Nb3GaB4 (space group Pmmm) | r2SCAN | ρ_calc: 7.44 g/cm3 | E_coh per atom: 6.50 eV per atom | total DOS at the Fermi energy: 0.474 per eV per atom
hexagonal Bi2Ta3S6 (space group P63/mcm) | optB86b-vdW | enthalpy of formation: -0.97 eV per atom
rhombohedral FrGeCl3 (space group R3m) | r2SCAN+rVV10 | atomic volume: 31.5 Å³ per atom
tetragonal BaBi2Sb (space group P4/mmm) | PBEsol | ρ_calc: 8.95 g/cm3 | total DOS at the Fermi energy: 0.52 per eV per atom
orthorhombic BaGe4Si2 (space group Cmcm) | r2SCAN+rVV10 | atomic volume: 21.8 Å³ per atom
triclinic CaP5 (space group P-1) | r2SCAN | enthalpy of formation: -0.40 eV per atom
CsCl-type LiHg (space group Pm-3m) | r2SCAN+rVV10 | enthalpy of formation: -0.38 eV per atom [lab value: formation enthalpy -20.8 kcal/mol]
TaBeZn (space group Imma) | a learned potential, which relaxed it where DFT didn't | MLIP equilibrium volume V0: 13.06 Å³ per atom | E_form (relaxed and evaluated with an ML potential): -0.127 eV per atom | ΔE_hull from MLFF-only structural relaxation: 49 meV atom⁻¹